Computed values

sodium thallium terbium chloride (Na$_{2}$TlTbCl$_{6}$) in R3, No. 146 by HSE (remark: 4f levels left out) => calculated smallest direct band-gap energy E$_{g}$,dir 5.48 eV
C$_{15}$H$_{16}$N$_{2}$O$_{3}$S in P$\bar{1}$, No. 2 by r²SCAN+rVV10 => CBM effective mass 26.00 m_e